formula & symmetry & case & experiment & method & remark & heat of formation [eV per atom] \\
\hline
MoIrO$_{4}$ & No. 14 & - & - & TPSS & doubtful: it includes the strain energy of another functional's geometry & -1.29 \\
CaPt$_{5}$ & No. 191 & - & - & DFT-PBE & doubtful: it includes the strain energy of another functional's geometry & -0.52 \\
BAs & No. 194 & - & - & optB88-vdW & doubtful: it includes the strain energy of another functional's geometry & 0.38 \\
Mn3ReNi8In4 & Pm-3m & - & - & DFT-PBE & - & -0.01 \\
AuCoAs$_{2}$ & No. 164 & - & - & DFT-PBEsol & doubtful: it includes the strain energy of another functional's geometry & -0.08 \\
Ti$_{2}$PtNiSi$_{4}$ & No. 6 & - & - & SevenNet-0 (machine-learned potential) & - & -0.57 \\
Pb$_{3}$CSe & No. 156 & two-dimensional (2D) nanosheet, number of layers: 1 & - & rev-vdW-DF2 & - & 0.55 \\
ε-InSe & - & - & InSe (phase not stated): formation enthalpy -28 kcal/mol (298 K) & PBE+D3(BJ) & - & -0.49 \\
WC-type VN & - & - & VN (B1, Fm-3m): formation enthalpy -217.3 kJ/mol, or -1.126 eV/atom & WC & doubtful: it includes the strain energy of another functional's geometry & -1.58 \\
MgGeO$_{3}$ & No. 12 & - & MgGeO3 (phase not stated): formation enthalpy -1208.3 kJ/mol (298 K) & RPBE & - & -1.89 \\
InLiO & No. 123 & - & - & DFT-PBE & - & -1.09 \\
TaMoS$_{4}$ & No. 6 & - & - & DFT (LDA) & doubtful: it includes the strain energy of another functional's geometry & -1.16 \\